Simulation summary

compound; space group; case; theory; remark; formation energy with Fermi level in mid gap [eV]
tetragonal silver gallium sulfide; -; F_{S}, at the chemical potential limit most favorable to the defect; r²SCAN with HSE06 band edges; -; 1.13
AlInCu2Se4; #121; In_{Cu}, at the chemical potential limit most favorable to the defect; r²SCAN with HSE06 band edges; further charges may be stable; 0.79
CuCaSb; #194; Sb_{i}, at the chemical potential limit most favorable to the defect; r²SCAN with HSE06 band edges; further charges may be stable; 1.90
BeZnSi2N4; #82; Ni_{Zn}, at the chemical potential limit most favorable to the defect; r²SCAN with HSE06 band edges; -; 1.69
Nb3Bi7O18; #1; V_{O}, under growth conditions most conducive to the defect, on the 1a site at (0.31, 0.47, 0.93); r²SCAN with HSE06 band edges; further charges may be stable; -0.27
AgP15; #2; Se_{P}, most favourable growth environment for this defect, position 2i, (x, y, z) = (0.37, 0.55, 0.63); r²SCAN+rVV10 with HSE06 band edges; -; 0.30
ordered ZnSe0.5S0.5; #160; Se_{Zn}, under growth conditions most conducive to the defect, on the 3a site at (0, 0, 0); r²SCAN with HSE06 band edges; further charges may be stable; 2.08
CuAlP2Se6; R3; Cl on Se's site, site 9b at 0.01 0.35 0.15, in the growth that favours it most; r²SCAN+rVV10 with HSE06 band edges; -; 1.06
lithium aluminum nitride (Li3AlN2); #206; Li_{Al}, at the chemical potential limit most favorable to the defect; r²SCAN with HSE06 band edges; -; 1.56
BiLaO4; #15; F_{O}, 8f position, fractional coordinates 0.16, 0.29, 0.66, with the compound's decomposition products as reservoirs; r²SCAN with HSE06 band edges; further charges may be stable; -0.12
KZn2BO3Cl2; #155; Li_{Zn}, at the chemical potential limit most favorable to the defect; r²SCAN with HSE06 band edges; further charges may be stable; 0.48
ZrCaNa2Si2O7F2; #14; V_{Na}, Wyckoff 4e, fractional coordinates (0.11, 0.07, 0.12), defect formation energy minimized over allowed chemical potentials; r²SCAN with HSE06 band edges; further charges may be stable; 0.78